amorphous GaZnO_x (Ga/Zn = 1/2), O atom (bonded to 1 Ga and 2 Zn; 3.50 Å from the defect) at interstitial H (charge -1; as H on metal; nearest metals Ga at 1.6 Å, Ga at 2.4 Å, Zn at 3.0 Å, Zn at 3.2 Å and Zn at 3.3 Å) / DFT (r2SCAN) (remark: such values missed their lab check; a learned potential made the glass; usually not the lowest form at this charge; includes a lasting rearrangement of the glass; the sign means little, as η is near 1) / nuclear quadrupole coupling constant C_Q of ¹⁷O: -4.19 MHz / electric-field-gradient (EFG) asymmetry η: 0.97